- triclinic Fe$_{4}$O$_{5}$F$_{3}$ [P1, No. 1]: HSE06 largest unsigned sphere-projected magnetic moment among iron sites 3.97 μB, largest unsigned sphere-projected magnetic moment among oxygen sites 0.16 μB, largest unsigned sphere-projected magnetic moment among fluorine sites 0.11 μB
- tetragonal MnNi$_{2}$Rh [I-4m2, No. 119]: r2SCAN average Bader volume per Mn atom 10.0 Å³, average Bader volume per Ni atom 11.3 Å³, average Bader volume per Rh atom 15.6 Å³
- triclinic C$_{12}$H$_{7}$Cl$_{3}$ [P-1, No. 2]: r2SCAN+rVV10 convex hull distance ΔE$_{hull}$ 193 meV atom⁻¹, cohesive energy 5.17 eV/atom, ρ 1.67 g/cc
- orthorhombic RbDyMgTe$_{3}$ [Cmcm, No. 63]: r2SCAN+rVV10 a-axis hole effective mass 0.24 m₀, c-axis hole mass m$_{h}$,c 1.5 m₀, hole eff. mass (b direction) 2.0 m₀